| Compound | Theory | Result |
|---|---|---|
| PrCd (100)/WO<sub>3</sub> (001) junction | r²SCAN+rVV10 | minimum distance across the interface d<sub>min</sub> 2.42 Å; interface dipole Δ -2.86 eV |
| Hf<sub>3</sub>AlN (010)/BaAgSb (10-10) junction | r²SCAN+rVV10 | minimum distance across the interface d<sub>min</sub> 2.79 Å; interface dipole Δ 1.66 eV |
| NiSb (10-10)/Cu<sub>6</sub>Sn<sub>5</sub> (001) junction | r²SCAN+rVV10 | minimum distance across the interface d<sub>min</sub> 2.46 Å; contact potential difference 0.302 eV |
| HfMo<sub>2</sub> (100)/BaSrTi<sub>2</sub>O<sub>6</sub> (100) [perovskite (110)] junction | r²SCAN+rVV10 | minimum distance across the interface d<sub>min</sub> 2.07 Å; interface dipole Δ -0.123 eV |
| P6/mmm MgB2(10-10) on I4/mmm Na2HgO2(001), fit 4 | r²SCAN+rVV10 | minimum distance across the interface d<sub>min</sub> 1.29 Å; interface dipole Δ 1.43 eV |
| TiTe<sub>2</sub> (0001)/hexagonal CdS (11-20) junction | r²SCAN+rVV10 | minimum distance across the interface d<sub>min</sub> 3.45 Å; interface dipole Δ -0.342 eV |
| Al (100)/cubic SrZrO<sub>3</sub> (100) junction | r²SCAN+rVV10 | minimum distance across the interface d<sub>min</sub> 1.82 Å; interface dipole Δ 3.88 eV |
| rock-salt NbN (100)/ZnSb (001) junction | r²SCAN+rVV10 | minimum distance across the interface d<sub>min</sub> 2.21 Å; interface dipole Δ -1.24 eV |
| NdCd (110)/HfSe<sub>2</sub> (0001) junction | r²SCAN+rVV10 | minimum distance across the interface d<sub>min</sub> 2.85 Å; interface dipole Δ -1.49 eV |
| LaMg (110)/rhombohedral GeTe (11-20) junction | r²SCAN+rVV10 | minimum distance across the interface d<sub>min</sub> 2.48 Å; interface dipole Δ -0.886 eV |
| rock-salt NbN (100)/Si<sub>2</sub>CN<sub>4</sub> (100) junction | r²SCAN+rVV10 | minimum distance across the interface d<sub>min</sub> 1.78 Å; interface dipole Δ -2.00 eV |
| P-31m Ta2N(0001) on Fm-3m Rb2S(111) | r²SCAN+rVV10 | minimum distance across the interface d<sub>min</sub> 2.52 Å; interface dipole Δ 4.21 eV |
| LaZn (100)/NdNbO<sub>4</sub> (110) junction | r²SCAN+rVV10 | minimum distance across the interface d<sub>min</sub> 2.44 Å; interface dipole Δ 1.64 eV |
| Nb (100)/PbSe (100) junction | r²SCAN+rVV10 | minimum distance across the interface d<sub>min</sub> 2.54 Å; interface dipole Δ -0.170 eV |
| Ti (0001)/BAs (111)B junction | r²SCAN+rVV10 | minimum distance across the interface d<sub>min</sub> 2.14 Å; interface dipole Δ 0.113 eV |
| Cu (100)/Lu<sub>2</sub>Ti<sub>2</sub>O<sub>7</sub> (100) junction | r²SCAN+rVV10 | minimum distance across the interface d<sub>min</sub> 1.94 Å; interface dipole Δ 0.478 eV |
| NiS (02-21)/Ba<sub>2</sub>ZrS<sub>4</sub> (001) junction | r²SCAN+rVV10 | minimum distance across the interface d<sub>min</sub> 2.19 Å; interface dipole Δ 1.83 eV |
| Pt (100)/RbHgF<sub>3</sub> (100) junction | r²SCAN+rVV10 | minimum distance across the interface d<sub>min</sub> 2.12 Å; interface dipole Δ 0.439 eV |
| PbBr<sub>2</sub> (001)/trigonal SiO<sub>2</sub> (10-10) junction | r²SCAN+rVV10 | minimum distance across the interface d<sub>min</sub> 2.18 Å |
| PrB<sub>6</sub> (111)/AlPO<sub>4</sub> (0001) junction | r²SCAN+rVV10 | minimum distance across the interface d<sub>min</sub> 1.56 Å; interface dipole Δ 0.0233 eV |
| CoGe (100)/FeF<sub>2</sub> (101) junction | r²SCAN+rVV10 | minimum distance across the interface d<sub>min</sub> 2.09 Å; interface dipole Δ 0.265 eV |
| Hf (10-10)/Ca<sub>3</sub>BN<sub>3</sub> (110) junction | r²SCAN+rVV10 | minimum distance across the interface d<sub>min</sub> 2.02 Å; interface dipole Δ 2.42 eV |
| TaO<sub>2</sub> (100)/LaBO<sub>3</sub> (011) junction, fit 2 | r²SCAN+rVV10 | minimum distance across the interface d<sub>min</sub> 2.60 Å; interface dipole Δ 0.359 eV |
| LaPd<sub>3</sub> (110)/CaMg<sub>2</sub>Sb<sub>2</sub> (0001) junction | r²SCAN+rVV10 | minimum distance across the interface d<sub>min</sub> 2.65 Å; interface dipole Δ 0.631 eV |